DFT results

[r2SCAN ΔSCF on r2SCAN+rVV10 geometries] fluorinated monoclinic HfO2(-111) with a surface F density of 18.3 × 10¹⁴ cm⁻², surface Hf atom (bonded to 3 O and 4 F, and to O of the adsorbate; 2.1 Å below the adsorbate-free surface's top heavy atom) beside intact adsorbed MoO2Cl2, 0.76 nm⁻² coverage (remark: its lab check passed, but had no case like this; the surface is metastable, as it has a lower form; its calibration, in a metal, may not carry over; a bond of the surface opens; less sure for a transition metal in a compound): Hf 4f7/2 XPS peak position on a binding-energy scale zeroed at the adsorbate-free surface's vacuum level and calibrated with one measured line = 24.72 eV